Simulation summary

rhombohedral Cu1 Ga2 La1 Pd4 (R-3m) / DFT (r2SCAN) / absorption of a small sphere in water (400 to 700 nm) 24 μm²/μm³ / absorption of a small sphere in water (700 to 1350 nm) 3.8 μm²/μm³
tetragonal Rh4 Ta1 Ti5 (P4/mmm) / DFT (r2SCAN) / absorption of a small sphere in water (400 to 700 nm) 12 μm²/μm³ / absorption of a small sphere in water (700 to 1350 nm) 5.4 μm²/μm³
tetragonal Pd1 Ta1 (P4/nmm) / DFT (r2SCAN) / absorption of a small sphere in water (400 to 700 nm) 10 μm²/μm³ / absorption of a small sphere in water (700 to 1350 nm) 4.3 μm²/μm³
Y4C5 (Pbam) / DFT (r2SCAN) / absorption of a small sphere in water (400 to 700 nm) 21 μm²/μm³ / absorption of a small sphere in water (700 to 1350 nm) 12 μm²/μm³
cubic Ag1 Au1 Ti1 Zn1 (F-43m) / DFT (r2SCAN) / absorption of a small sphere in water (400 to 700 nm) 15 μm²/μm³ / absorption of a small sphere in water (700 to 1350 nm) 6.6 μm²/μm³
Mg2Zr3Ag2 (Cmmm) / DFT (r2SCAN) / absorption of a small sphere in water (400 to 700 nm) 15 μm²/μm³ / absorption of a small sphere in water (700 to 1350 nm) 3.6 μm²/μm³
tetragonal Bi8 La4 Ni3 (P-4m2) / r2SCAN+rVV10 / absorption of a small sphere in water (400 to 700 nm) 19 μm²/μm³ / absorption of a small sphere in water (700 to 1350 nm) 6.5 μm²/μm³
YCu2Sb2O4Se2 (I4/mmm) / r2SCAN+rVV10 / absorption of a small sphere in water (400 to 700 nm) 8.3 μm²/μm³ / absorption of a small sphere in water (700 to 1350 nm) 9.3 μm²/μm³
tetragonal H1 Rh1 Si1 Th1 (P4/nmm) / DFT (r2SCAN) / absorption of a small sphere in water (400 to 700 nm) 14 μm²/μm³ / absorption of a small sphere in water (700 to 1350 nm) 5.9 μm²/μm³
Ca2YPt (Amm2) / DFT (r2SCAN) / absorption of a small sphere in water (400 to 700 nm) 42 μm²/μm³ / absorption of a small sphere in water (700 to 1350 nm) 5.6 μm²/μm³
orthorhombic Ga1 Ru1 Y3 (Fmmm) / DFT (r2SCAN) / absorption of a small sphere in water (400 to 700 nm) 15 μm²/μm³ / absorption of a small sphere in water (700 to 1350 nm) 5.6 μm²/μm³
tetragonal Cu1 La2 Rh4 Sn3 (P-4m2) / DFT (r2SCAN) / absorption of a small sphere in water (400 to 700 nm) 19 μm²/μm³ / absorption of a small sphere in water (700 to 1350 nm) 6.1 μm²/μm³
monoclinic Rh1 Te4 Zr2 (C2/m) / r2SCAN+rVV10 / absorption of a small sphere in water (400 to 700 nm) 18 μm²/μm³ / absorption of a small sphere in water (700 to 1350 nm) 6.9 μm²/μm³
tetragonal Ca1 Sc1 Y2 (P4/mmm) / DFT (r2SCAN) / absorption of a small sphere in water (400 to 700 nm) 29 μm²/μm³ / absorption of a small sphere in water (700 to 1350 nm) 5.3 μm²/μm³
cubic Au12 Ge1 (Im-3) / DFT (r2SCAN) / absorption of a small sphere in water (400 to 700 nm) 21 μm²/μm³ / absorption of a small sphere in water (700 to 1350 nm) 3.3 μm²/μm³
trigonal Cu6 Ga1 Y2 (P-3m1) / DFT (r2SCAN) / absorption of a small sphere in water (400 to 700 nm) 25 μm²/μm³ / absorption of a small sphere in water (700 to 1350 nm) 3.4 μm²/μm³
tetragonal Ga2 Pt1 Sc3 (P4/mmm) / DFT (r2SCAN) / absorption of a small sphere in water (400 to 700 nm) 17 μm²/μm³ / absorption of a small sphere in water (700 to 1350 nm) 4.3 μm²/μm³
YTiTaIr2 (I-4m2) / DFT (r2SCAN) / absorption of a small sphere in water (400 to 700 nm) 14 μm²/μm³ / absorption of a small sphere in water (700 to 1350 nm) 6.3 μm²/μm³
hexagonal ordered Hf0.5Ti0.5N (P6_3/mmc) / DFT (r2SCAN) / absorption of a small sphere in water (400 to 700 nm) 22 μm²/μm³ / absorption of a small sphere in water (700 to 1350 nm) 2.3 μm²/μm³
TiAgB (P-3m1) / DFT (r2SCAN) / absorption of a small sphere in water (400 to 700 nm) 20 μm²/μm³ / absorption of a small sphere in water (700 to 1350 nm) 4.5 μm²/μm³
cubic La4 Mg1 Ni1 (F-43m) / DFT (r2SCAN) / absorption of a small sphere in water (400 to 700 nm) 18 μm²/μm³ / absorption of a small sphere in water (700 to 1350 nm) 3.7 μm²/μm³
tetragonal B8 Si2 Y5 (P4/mbm) / DFT (r2SCAN) / absorption of a small sphere in water (400 to 700 nm) 16 μm²/μm³ / absorption of a small sphere in water (700 to 1350 nm) 6.8 μm²/μm³
rhombohedral Al9 Ca2 Y1 (R-3m) / DFT (r2SCAN) / absorption of a small sphere in water (400 to 700 nm) 11 μm²/μm³ / absorption of a small sphere in water (700 to 1350 nm) 3.2 μm²/μm³
orthorhombic Al5 Fe1 (Pmma) / DFT (r2SCAN) / absorption of a small sphere in water (400 to 700 nm) 6.8 μm²/μm³ / absorption of a small sphere in water (700 to 1350 nm) 2.9 μm²/μm³
SrMg2InSn2 (P-3m1) / DFT (r2SCAN) / absorption of a small sphere in water (400 to 700 nm) 11 μm²/μm³ / absorption of a small sphere in water (700 to 1350 nm) 3.5 μm²/μm³
tetragonal Fe3 W1 (P4/mmm) / DFT (r2SCAN) / absorption of a small sphere in water (400 to 700 nm) 11 μm²/μm³ / absorption of a small sphere in water (700 to 1350 nm) 4.3 μm²/μm³
Sc2Pd3 (Cmcm) / DFT (r2SCAN) / absorption of a small sphere in water (400 to 700 nm) 20 μm²/μm³ / absorption of a small sphere in water (700 to 1350 nm) 8.8 μm²/μm³
trigonal Ag1 Rh2 Sr6 (P-31m) / DFT (r2SCAN) / absorption of a small sphere in water (400 to 700 nm) 40 μm²/μm³ / absorption of a small sphere in water (700 to 1350 nm) 8.4 μm²/μm³
cubic Cu3 Mn4 O12 Yb1 (Im-3) / r2SCAN+U / absorption of a small sphere in water (400 to 700 nm) 9.0 μm²/μm³ / absorption of a small sphere in water (700 to 1350 nm) 3.4 μm²/μm³
monoclinic C5 Mg1 Sc8 (C2/m) / DFT (r2SCAN) / absorption of a small sphere in water (400 to 700 nm) 18 μm²/μm³ / absorption of a small sphere in water (700 to 1350 nm) 6.4 μm²/μm³
monoclinic Ca6 Cu2 Si7 (C2/m) / DFT (r2SCAN) / absorption of a small sphere in water (400 to 700 nm) 15 μm²/μm³ / absorption of a small sphere in water (700 to 1350 nm) 8.1 μm²/μm³
monoclinic Ba5 Ge4 (C2/m) / DFT (r2SCAN) / absorption of a small sphere in water (400 to 700 nm) 15 μm²/μm³ / absorption of a small sphere in water (700 to 1350 nm) 4.2 μm²/μm³